crystal; case; functional; remark; equilibrium coverage (200 °C, under 10 Pa of NH3) [per nm²]; equilibrium coverage (300 °C, under 10 Pa of NH3) [per nm²]; equilibrium coverage (400 °C, under 10 Pa of NH3) [per nm²]
an adlayer of NH3 on Al-terminated NiAl(100); 1.0 nm² cell; harmonic free energies on r²SCAN+rVV10//rev-vdW-DF2; "not checked against measurements; rough, and ignores reactions"; 3.0; 1.0; 0.0